Calculated properties

We ran PBEsol on the (110) surface of rutile VO2 in P42/mnm (6.4 Å film) and found that its surface formation energy is 0.36 J/m^2. When the (110) surface of MnPd4Cu4 in I4/mmm (11.1 Å film) is calculated with HSE06 (remark: doubtful: it includes the strain energy of another functional's geometry), the surface formation energy is 1.38 J/m^2. We ran PBEsol on the (100) surface of BaMn2Bi2 in I4/mmm (9.1 Å film) (remark: not the ground state) and found that its surface formation energy is 0.71 J/m^2. When the (100) tetragonal Sr$_2$SbBr surface in I4$_1$/amd, tetragonal (film thickness 9.7 Å) is calculated with HSE06, the surface formation energy is 0.33 J/m^2. We ran HSE06 on the (110) cubic Li$_2$PtAl surface in F$\bar{4}$3m, cubic (film thickness 12.7 Å) (remark: doubtful: it includes the strain energy of another functional's geometry) and found that its surface formation energy is 1.11 J/m^2. When the (110) cubic MgZrNi$_2$ surface in Fm$\bar{3}$m, cubic (film thickness 8.7 Å) is calculated with EAM (force field), the surface formation energy is 1.39 J/m^2. When the (100) surface of Ta3NbP4 in Imm2 (4.9 Å film) is calculated with HSE06 (remark: doubtful: it includes the strain energy of another functional's geometry), the surface formation energy is 2.61 J/m^2. We ran PBEsol on the (110) tetragonal HfZrBi surface in I4mm, tetragonal (film thickness 5.3 Å) and found that its surface formation energy is 1.07 J/m^2. We ran BEEF-vdW on the (100) tetragonal CaCo$_2$P$_2$ surface in P4/nmm, tetragonal (film thickness 15.4 Å) (remark: doubtful: it includes the strain energy of another functional's geometry) and found that its surface formation energy is 1.07 J/m^2. We ran PBEsol on the (10-10) surface of TiMoN2 in P-3m1 (7.4 Å film) and found that its surface formation energy is 2.32 J/m^2. We ran r²SCAN+rVV10 on the (001) scheelite-type BaMoO$_4$ surface in I4$_1$/a, tetragonal (film thickness 9.5 Å) and found that its surface formation energy is 0.56 J/m^2. When the (001) orthorhombic Mn$_3$Si surface in Pmmn, orthorhombic (film thickness 8.5 Å) is calculated with PBEsol (remark: doubtful), the surface formation energy is 2.58 J/m^2.